DFT results

[HSE06 ΔSCF] all-amorphous HfO2-on-SiO2 stack, added F atom (bonded to 2 Hf at 2.07 to 2.24 Å with an angle of 139°; 0.3 Å into the amorphous SiO2 from the interface) at an O vacancy with added 2 F (charge 0; 0.8 Å into the amorphous HfO2 from the interface) in a stack (remark: atoms' shifts narrowly missed their lab check; one small model of the interface; includes a wider rearrangement of the stack): F 1s photoelectron binding energy Eb (from the a-HfO2 valence-band top, scale anchored to one experimental line) = 682.05 eV
[RPBE on r2SCAN geometries] ScAl (Pm-3m, no. 221), silver diffusion via vacancies, on Al's site, paired with a vacancy of Al, rich limits set by the pure elements or spontaneous vacancies, ignoring other compounds (remark: the same calculation in r2SCAN missed its lab check; the whole cell distorts, so it may depend on the cell's size; an upper bound; diffusion in real samples may be far faster): diffusion activation energy at the equilibrium vacancy concentration under Sc-rich conditions = 2.78 eV, diffusion activation energy at the equilibrium vacancy concentration under Al-rich conditions = 3.64 eV
[rev-vdW-DF2//r2SCAN+rVV10] α-cristobalite SiO2(101) with 4.9 single silanols per nm², etch step (*NH)SiF(CH3)2 + HCl(g) → *NH2 + SiClF(CH3)2(g) (HCl breaking the last Si-N back bond), 1.63 nm² cell (remark: not checked against measurements): ΔE (separated reactants → separated products) = -0.12 eV, energy of the adsorbed products relative to the separated reactants = -0.56 eV, desorption energy of the gas-phase product = 0.44 eV
[harmonic transition-state theory on r2SCAN+rVV10//rev-vdW-DF2] elementary step HCOOH* → COOH* + H* on the Ru(0001) surface precovered by 1.9 chd nm⁻², 1.59 nm² cell, chd: 1,3-cyclohexadiene (remark: the same calculation in rev-vdW-DF2 missed its lab check on clean surfaces' barriers): log10 kf(200 °C) in s⁻¹ = 12.4, log10 kf(300 °C) in s⁻¹ = 12.4, log10 kf(400 °C) in s⁻¹ = 12.5, log10 of the reverse rate coefficient in s⁻¹ per surface site at 300 °C, for unit coverages of the reacting species = 3.0